Computed values

a collision-limit estimate on r²SCAN-D4//PBE0-D3(BJ) run on the gas-phase reaction NH2I → NH2 + I (remark: not checked against measurements) finished: upper bound on log10(k∞/s⁻¹) at 200 °C = -2.5, upper bound on log10(k∞/s⁻¹) at 300 °C = 0.7, upper bound on log10(k∞/s⁻¹) at 400 °C = 3.0
CCSD(T)//ωB97X-D3(BJ) run on gas-phase negative ion formation via e⁻ + BF2Br → BFBr⁻ + F (remark: not checked against measurements) finished: 0 K thermochemical threshold energy = 5.46 eV